PBEsol predicts that NbTi<sub>3</sub>C<sub>4</sub> (Pmmm) (+2.4% biaxial strain parallel to (001)) has an energy relative to the unstrained structure of 20.28 meV/atom and an average in-plane stress (σ<sub>xx</sub> + σ<sub>yy</sub>)/2 (tensile > 0) of 13.66 GPa. PBE predicts that rhombohedral Sb (R-3m) (+2.25% biaxial strain in the (11-20) plane) (remark: doubtful) has an energy relative to the unstrained structure of 6.109 meV/atom.